DFT results

- O at the Σ5 (310)[001] symmetric tilt grain boundary in bcc W, interstitial, 1.26 solute atoms per nm²: r2SCAN + Landauer transport (remark: this method missed its lab check on pure metals' clean boundaries; may not be converged) segregation-induced change in GB specific resistance 0.21 fΩ m², resistance–area product (RA) 1.35 fΩ m², mean electron reflection probability 54.0 %, Landauer conductance per unit cross-sectional area 0.4010 ×10¹⁵ S/m²